DFT results

isolated Pd atom on unsupported graphene with a carbon divacancy, at the relaxed adatom position | r2SCAN+rVV10 (remark: the spin state depends on the k-mesh) | Hirshfeld-partitioned spin magnetization on Pd 0.00 μ_B | total magnetic moment 0 μ_B